Simulation summary

crystal  space group  case  method  remark  result
ordered ZnSe0.2Te0.8  No. 8  -  hybrid DFT (HSE06)  -  calculated widest gap near the Fermi level 2.189 eV; calculated gap between filled and empty levels 2.189 eV
Cu2ZnBr4  P-42m  Cd substituting for Cu, 1 in 8  DFT (PBEsol)  -  net spin moment of the cell 0.924 μB; largest spin moment on one atom 0.234 μB
Pb2Se4Sn  No. 8  -  rVV10  -  formation energy -0.39 eV/atom
Pb4S5Sn (110)  No. 12  7.8 Å film  DFT (r2SCAN)  -  surface energy 0.35 J/m2
Ge2LaPdZn (100)  No. 119  6.3 Å film  DFT (r2SCAN)  doubtful: the cell's symmetry or starting geometry may have kept it from a lower structure  density of states within about 0.2 eV of the Fermi level 0.507 states/eV per atom
Pd6SbSc  No. 123  neutral vacancy on the Sc sublattice, 32-atom cell, from the pure elements  DFT (PBEsol)  -  formation energy 4.64 eV
ordered Al0.5In0.5P0.25As0.25Sb0.5  No. 38  -  DFT (LDA)  doubtful: it includes the strain energy of another functional's geometry  energy of mixing from Al4PAsSb2 and In4PAsSb2 in the Amm2 structure 6.421 meV/atom
AsCaOSc  No. 51  neutral As-on-Sc antisite, 32-atom cell  DFT (r2SCAN)  -  calculated widest gap near the Fermi level 0.656 eV; calculated gap between filled and empty levels 0.656 eV
LaCoAl  P21/c  (100) surface, 9.4 Å film  hybrid DFT (HSE06)  -  calculated band gap 0.00 eV
Co2Hf3Rh  No. 123  -  DFT (PBEsol)  -  bulk modulus 167 GPa
SrCaCr2O8  I-4m2  -  DFT (PBEsol)  without LO-TO splitting  highest zone-center phonon frequency 930 cm-1
LiO6Si2V (001)  No. 15  9.9 Å film  MVS  -  calculated band gap 0.16 eV